RPBE run on interstitial C at the (101)[010] symmetric tilt grain boundary in θ-CuAl2, one solute atom per 0.92 nm² (remark: not checked against measurements; a lower structure of the clean boundary exists) finished: Rice-Wang change in the work of separation per solute atom (negative if embrittling) (solute at its most stable site on either fracture surface) = 0.49 eV
DFT-PBEsol run on interstitial F at the coincidence interface of tetragonal WSi2(110) with Ti-terminated TiN(111), one solute atom per 0.71 nm², matched at 4:9 surface cells, rotated by 0.2°, TiN strained by 1.2% and 0.4% (remark: the same calculation in r2SCAN missed its lab check; an idealized interface, with no sites tried inside the TiN; the conductor would break within itself first) finished: Rice-Wang change in the work of separation per solute atom (negative if embrittling) (solute on the WSi2 fracture surface) = -2.57 eV
DFT-r2SCAN run on N_i at the Σ5 (210)[001] STGB of CsCl-type RuAl, one solute atom per 1.19 nm² (remark: not checked against measurements; the host has moments that may be an artifact) finished: Rice-Wang change in the work of separation per solute atom (negative if embrittling) (solute at its most stable site on either fracture surface) = -1.08 eV, change in the work of separation per area (solute at its most stable site on either fracture surface) = -0.14 J/m², free-surface segregation energy from an interstitial site in bulk RuAl (negative if bound) (solute at its most stable site on either fracture surface) = -1.21 eV
DFT-r2SCAN run on Te solute at the Σ5(210)[001] STGB in fcc Cu, one solute atom per 0.86 nm² (remark: only its sign was checked against measurements) finished: Rice-Wang change in the work of separation per solute atom (negative if embrittling) (solute at its most stable site on either fracture surface) = -2.41 eV, change in the work of separation per area (solute at its most stable site on either fracture surface) = -0.45 J/m²
DFT-r2SCAN run on Si at the Σ3 (112)[1-10] symmetric tilt grain boundary in fcc Al, one solute atom per 0.78 nm² (remark: only its sign was checked against measurements) finished: Rice-Wang change in the work of separation per solute atom (negative if embrittling) (solute left where the cleavage finds it) = 0.06 eV, change in the work of separation per area (solute left where the cleavage finds it) = 0.01 J/m²
DFT-r2SCAN run on O interstitial at the Σ5 (310)/[001] symmetric tilt GB in Cu3Au-type Al3Sc, one solute atom per 1.06 nm² (remark: not checked against measurements) finished: Rice-Wang change in the work of separation per solute atom (negative if embrittling) (solute at its most stable site on either fracture surface) = -1.02 eV, change in the work of separation per area (solute at its most stable site on either fracture surface) = -0.15 J/m², free-surface segregation energy from an interstitial site in bulk Al3Sc (negative if bound) (solute at its most stable site on either fracture surface) = -1.94 eV
DFT-r2SCAN run on interstitial N at the coincidence interface of tetragonal WSi2(110) with Ta-terminated WC-type TaN(0001), one solute atom per 0.71 nm², matched at 4:9 surface cells, rotated by 0.2°, TaN strained by 3.1% and 2.3% (remark: this method missed its lab check; an idealized interface, with no sites tried inside the TaN; the host has moments that may be an artifact; the conductor would break within itself first) finished: Rice-Wang change in the work of separation per solute atom (negative if embrittling) (solute on the TaN fracture surface) = -1.81 eV, change in the work of separation per area (solute on the TaN fracture surface) = -0.41 J/m²
DFT-PBEsol run on Cu at the bcc Mo Σ9 (114)[1-10] symmetric tilt GB, one solute atom per 0.84 nm² (remark: only its sign in r2SCAN was checked against measurements) finished: Rice-Wang change in the work of separation per solute atom (negative if embrittling) (solute left where the cleavage finds it) = -0.50 eV
DFT-r2SCAN run on interstitial O at the coincidence interface of tetragonal MoSi2(110) with Ru(0001), one solute atom per 1.24 nm², matched at 7:19 surface cells, rotated by 4.2°, Ru strained by 1.6% and 1.3% (remark: this method missed its lab check; an idealized interface, with no sites tried inside the Ru; the conductor would break within itself first) finished: Rice-Wang change in the work of separation per solute atom (negative if embrittling) (solute on the Ru fracture surface) = -2.82 eV, change in the work of separation per area (solute on the Ru fracture surface) = -0.36 J/m²
DFT-r2SCAN run on substitution of Si by C at the coincidence interface formed by the Si-terminated (111) surface of CoSi2 and the Ta-terminated (0001) surface of WC-type TaN, one solute atom per 0.86 nm², matched at 7:12 surface cells, rotated by 10.9°, TaN strained by -2.2% and -2.2% (remark: this method missed its lab check; an idealized interface, with no sites tried inside the TaN; the conductor would break within itself first) finished: Rice-Wang change in the work of separation per solute atom (negative if embrittling) (solute on the TaN fracture surface) = 0.55 eV, change in the work of separation per area (solute on the TaN fracture surface) = 0.10 J/m²
RPBE run on S_Rh at the Σ5 (310)[001] STGB of CsCl-type RhAl, one solute atom per 0.84 nm² (remark: not checked against measurements) finished: Rice-Wang change in the work of separation per solute atom (negative if embrittling) (solute at its most stable site on either fracture surface) = -2.60 eV
RPBE run on Ga solute at the Σ5(310)[001] STGB in fcc Ag, one solute atom per 1.07 nm² (remark: only its sign in r2SCAN was checked against measurements) finished: Rice-Wang change in the work of separation per solute atom (negative if embrittling) (solute at its most stable site on either fracture surface) = 0.10 eV
DFT-r2SCAN run on interstitial O at the coincidence interface of Si-terminated CoSi2(111) with β-Si3N4(0001), one solute atom per 0.49 nm², matched at 4:1 surface cells, rotated by 0°, Si3N4 strained by -1.2% and -1.2% (remark: this method missed its lab check; an idealized interface, with no sites tried inside the Si3N4; the fracture surfaces are metastable) finished: Rice-Wang change in the work of separation per solute atom (negative if embrittling) (solute on the CoSi2 fracture surface) = 0.81 eV, change in the work of separation per area (solute on the CoSi2 fracture surface) = 0.27 J/m²
DFT-r2SCAN run on copper at the coincidence-lattice interface between the (110) face of Mo and the (001) face of TiN, one solute atom per 0.84 nm², matched at 12:10 surface cells, rotated by 26.2°, TiN strained by -1.9% and -4.1% (remark: this method missed its lab check; an idealized interface, with no sites tried inside the TiN; the fracture surfaces are metastable) finished: Rice-Wang change in the work of separation per solute atom (negative if embrittling) (solute on the Mo fracture surface) = -0.95 eV, change in the work of separation per area (solute on the Mo fracture surface) = -0.18 J/m²
DFT-PBEsol run on chlorine at the coincidence-lattice interface between Mo(110) and bcc Ta(110), one solute atom per 0.63 nm², matched at 9:8 surface cells, rotated by 19.5°, Ta strained by 1.1% and 1.1% (remark: the same calculation in r2SCAN missed its lab check; an idealized interface, with no sites tried inside the Ta; an atom of the conductor has entered the other material) finished: Rice-Wang change in the work of separation per solute atom (negative if embrittling) (solute on the Ta fracture surface) = -5.63 eV
DFT-r2SCAN run on C at the Σ5 (001) twist grain boundary in fcc Rh, one solute atom per 0.72 nm² (remark: only its sign was checked against measurements) finished: Rice-Wang change in the work of separation per solute atom (negative if embrittling) (solute at its most stable site on either fracture surface) = -1.03 eV, change in the work of separation per area (solute at its most stable site on either fracture surface) = -0.23 J/m²